Simulation summary

W on Hf's site near the interface of amorphous HfO2 on amorphous SiO2, 0.3 Å into the amorphous HfO2 from interface 2, at a site bonded to 7 O
functional: DFT-HSE06
remark: one site in one model; the glass itself may hold the carrier; includes a wider rearrangement of the stack; not converged with the cell's size; this method missed its lab check
E_t − E_v (-3/-4), a-HfO2: 5.50 eV
energy from the -3/-4 transition level up to the amorphous HfO2 CBM: 0.05 eV
E_t − E_v (-3/-4), a-SiO2: 5.97 eV
energy from the -3/-4 transition level up to the amorphous SiO2 CBM: 1.50 eV